crystal & symmetry & theory & γ (most stable face and termination) [J m⁻²] \\
\hline
Sr₈O₇ & P4/mmm & r2SCAN+rVV10 & 0.53 \\